Simulation summary

According to r²SCAN, InPtSc (space group P-62m) has an average interband ε₂ between 800 and 2500 nm of 22. At the r²SCAN level, TlPb2NpO8 (space group Cmmm) shows an O 2p orbital occupancy per atom of 4.7 and a centroid of the occupied O 2p PDOS (EF = 0) of -3.45 eV.